| Formula | System | Functional | Remark | Result |
|---|---|---|---|---|
| amorphous Si3N4 functionalized with fluorine at 4.3 atoms/nm² and NH at 4.3 groups/nm² | reaction N-H* + Ru(PhEt)(Et-chd) → N-Ru(Et-chd)(PhEt·H)* (Ru(PhEt)(Et-chd) = (1-ethyl-1,4-cyclohexadiene)(ethylbenzene)ruthenium), 1.16 nm² cell | optB88-vdW//r2SCAN+rVV10 | r2SCAN+rVV10 missed its lab check on barriers; a higher saddle may lie on the way; a lower path may exist; its edge-sharing tetrahedra may be unusually reactive; one patch of a glass that a learned potential made; the slab has a lower form | transition-state energy (relative to the separated reactants) 1.01 eV |
| pristine (100) surface of TiN | reaction RuCpEt(CO)2 → Ru(C5H5)(CO)2* + Et* (RuCpEt(CO)2 = dicarbonyl(cyclopentadienyl)(ethyl)ruthenium) at a full inhibitor layer of acetylacetone (enol) (bound by Hacac → C5H7O2* + ½ H2; 3.4 per nm²), less one molecule per cell,, 1.78 nm² cell | r2SCAN+rVV10 | not checked against measurements; its electronic state is in doubt | transition-state energy (relative to the separated reactants) 0.43 eV; activation barrier (from the adsorbed state) 0.94 eV; shift of the transition-state energy by the inhibitor (inhibited less uninhibited surface, each at its best site) 0.76 eV |
| amine-functionalized monoclinic HfO2(001) bearing 3.8 bridging NH2 and 3.8 bridging OH groups per square nanometer | reaction N-H* + RuO4 → N-RuO3(OH)* (with one of the surface's N pulled off it and onto the Ru in the product's settled form), 1.06 nm² cell | HSE06-D3(BJ)//r2SCAN+rVV10 | r2SCAN+rVV10 missed its lab check on barriers; the slab has a lower form | transition-state energy (relative to the separated reactants) 0.75 eV |
| a-SiO2 with an OH site density of 4.1 sites/nm² | reaction Mo(MeCp)(CO)2(NO) → Mo(MeCp)(CO)(NO)* + CO (Mo(MeCp)(CO)2(NO) = dicarbonyl(methylcyclopentadienyl)(nitrosyl)molybdenum) at a full inhibitor layer of (dimethylamino)trimethylsilane (bound by SiMe3(NMe2) + H* → SiC3H9* + C2H7N; 2.8 per nm²), 1.45 nm² cell | HSE06-D3(BJ)//r2SCAN+rVV10 | not checked against measurements; one patch of a glass that a learned potential made; the slab has a lower form | transition-state energy (relative to the separated reactants) 1.91 eV; activation barrier (from the adsorbed state) 2.55 eV; shift of the transition-state energy by the inhibitor (inhibited less uninhibited surface, each at its best site) 1.12 eV; reaction energy (from the separated reactants to the adsorbed products) 1.49 eV; reaction energy (from the separated reactants to the separated products) 1.63 eV |
| hydroxylated rutile SnO2(110), with 4.7 terminal OH and 4.7 bridging OH per nm² | reaction O-[C3H9Si]* + MoO2Cl2 → O-MoOCl2(O[C3H9Si])* at a full inhibitor layer of (dimethylamino)trimethylsilane (bound by SiMe3(NMe2) + H* → SiC3H9* + C2H7N; 2.3 per nm²), less one molecule per cell,, 1.29 nm² cell | rev-vdW-DF2//r2SCAN+rVV10 | not checked against measurements; a structure isn't fully relaxed; from a constrained structure, not a true saddle; sensitive to the slab's thickness | transition-state energy (relative to the separated reactants) 1.13 eV; activation barrier (from the adsorbed state) 1.71 eV |
| clean Cu(111) surface | reaction Ru(acac)2(CO)2 → Ru(acac)(CO)2* + acac* (Ru(acac)2(CO)2 = bis(acetylacetonato)dicarbonylruthenium) at a full inhibitor layer of aniline (bound by aniline → C6H6N* + ½ H2; 5.4 per nm²), less one molecule per cell,, 1.48 nm² cell | r2SCAN+rVV10 | not checked against measurements; a higher saddle may lie on the way; a surface atom is drawn up, over an unknown barrier; an unconfirmed saddle; the inhibitors move aside, over an unknown barrier | transition-state energy (relative to the separated reactants) 2.06 eV; activation barrier (from the adsorbed state) 2.62 eV; shift of the transition-state energy by the inhibitor (inhibited less uninhibited surface, each at its best site) 3.78 eV |
| bare W(110) | reaction Hf(NMe2)4 → C8H23HfN4* + H* (by C-H scission; Hf(NMe2)4 = tetrakis(dimethylamido)hafnium) at a full inhibitor layer of butyltrihydroxysilane (bound by Si(nBu)(OH)3 → SiC4H11O3* + ½ H2; 5.4 per nm²), less one molecule per cell,, 1.48 nm² cell | optB88-vdW//r2SCAN+rVV10 | not checked against measurements; from a constrained structure, not a true saddle; the reference layer relaxed to a lower form | transition-state energy (relative to the separated reactants) 4.58 eV; activation barrier (from the adsorbed state) 5.41 eV; shift of the transition-state energy by the inhibitor (inhibited less uninhibited surface, each at its best site) 7.51 eV |
| OH-terminated wz-CoO(0001), 5.7 bridge-bonded OH per nm², a model for cobalt's native oxide | reaction O-[C3H9Si]* + Hf(NMe2)4 → O-Hf(NMe2)3* + [C3H9Si]NMe2 (Hf(NMe2)4 = tetrakis(dimethylamido)hafnium) at a full inhibitor layer of (dimethylamino)trimethylsilane (bound by SiMe3(NMe2) + H* → SiC3H9* + C2H7N; 2.8 per nm²), less one molecule per cell,, 1.40 nm² cell | HSE06-D3(BJ)//r2SCAN+rVV10 | not checked against measurements | transition-state energy (relative to the separated reactants) 0.29 eV; activation barrier (from the adsorbed state) 1.08 eV; reaction energy (from the separated reactants to the adsorbed products) -0.08 eV; reaction energy (from the separated reactants to the separated products) -0.55 eV |
| clean Ru(0001) surface | reaction [C6H5S]* + Ru(tmm)(CO)3 → [C6H5S]Ru(tmm)(CO)2* + CO (Ru(tmm)(CO)3 = tricarbonyl(trimethylenemethane)ruthenium) at a full inhibitor layer of benzenethiol (bound by PhSH → C6H5S* + ½ H2; 1.9 per nm²), 1.57 nm² cell | optB88-vdW//r2SCAN+rVV10 | not checked against measurements; from a constrained structure, not a true saddle | transition-state energy (relative to the separated reactants) 0.47 eV; activation barrier (from the adsorbed state) 1.16 eV |
| hydroxylated (0001) surface of wurtzite ZnO with 5.6 bridging OH groups per nm² | reaction Ru(EtCp)2 → Ru(EtCp)* + EtCp* (Ru(EtCp)2 = bis(ethylcyclopentadienyl)ruthenium) at a full inhibitor layer of butanethiol (bound by BuSH + OH* → C4H9S* + H2O; 5.5 per nm²), 1.44 nm² cell | HSE06-D3(BJ)//r2SCAN+rVV10 | not checked against measurements; from a constrained structure, not a true saddle; the polar slab has an unscreened field | transition-state energy (relative to the separated reactants) 9.73 eV; activation barrier (from the adsorbed state) 10.22 eV; shift of the transition-state energy by the inhibitor (inhibited less uninhibited surface, each at its best site) 9.20 eV |
| bare C54-TiSi2(001) | reaction [C2H5O]* + MoCl5 → Cl* + [C2H5O]MoCl4 at a full inhibitor layer of ethanol (bound by EtOH → C2H5O* + H*; 5.1 per nm²), 1.57 nm² cell | optB88-vdW//r2SCAN+rVV10 | not checked against measurements; an unconfirmed saddle; the slab has a lower form | transition-state energy (relative to the separated reactants) -0.62 eV |
| bare Mo(110) | reaction Ru(acac)2(CO)2 → C12H13O6Ru* + H* (by C-H scission; Ru(acac)2(CO)2 = bis(acetylacetonato)dicarbonylruthenium), 1.54 nm² cell | optB88-vdW//r2SCAN+rVV10 | r2SCAN+rVV10 missed its lab check on barriers; a lower path may exist | transition-state energy (relative to the separated reactants) -4.17 eV |
| clean Co(0001) surface | reaction CoCp2 → Co(C5H5)* + C5H5* (CoCp2 = bis(cyclopentadienyl)cobalt) at a full inhibitor layer of acetic acid (bound by AcOH → C2H3O2* + ½ H2; 6.8 per nm²), less one molecule per cell,, 1.47 nm² cell | r2SCAN+rVV10 | not checked against measurements; a structure isn't fully relaxed; from a constrained structure, not a true saddle; the inhibitors move aside, over an unknown barrier | transition-state energy (relative to the separated reactants) 3.47 eV; shift of the transition-state energy by the inhibitor (inhibited less uninhibited surface, each at its best site) 4.65 eV |
| bare cubic TaN(100), distorted | reaction MoO2Cl2 → MoO2Cl* + Cl* at a full inhibitor layer of pyridine (bound by pyridine → C5H4N* + ½ H2; 5.2 per nm²), less one molecule per cell,, 1.54 nm² cell | r2SCAN+rVV10 | not checked against measurements; a lower path may exist; from a constrained structure, not a true saddle; the ideal slab's distortion is peculiar to this cell; the top may be a constrained point on the way into the layer | transition-state energy (relative to the separated reactants) -1.12 eV; shift of the transition-state energy by the inhibitor (inhibited less uninhibited surface, each at its best site) 4.80 eV |
| a-Al2O3 with an OH site density of 7.2 sites/nm² | reaction [C6H5N]H* + InCp → [C6H5N]In* + CpH (InCp = (cyclopentadienyl)indium) at a full inhibitor layer of aniline (bound by aniline + OH* → C6H6N* + H2O; 4.5 per nm²), 1.11 nm² cell | ωB97M-V//r2SCAN+rVV10 | not checked against measurements; from a constrained structure, not a true saddle; one patch of a glass that a learned potential made; the slab has a lower form | transition-state energy (relative to the separated reactants) 3.44 eV; activation barrier (from the adsorbed state) 3.85 eV |
| H–Si(110) (every top-layer Si singly H-terminated) | reaction Si-H* + MoOCl4 → Si-(MoOCl4·H)*, 1.25 nm² cell | HSE06-D3(BJ)//r2SCAN+rVV10 | r2SCAN+rVV10 missed its lab check on barriers; its electronic state is in doubt; the path was followed in a higher electronic state | transition-state energy (relative to the separated reactants) 0.31 eV |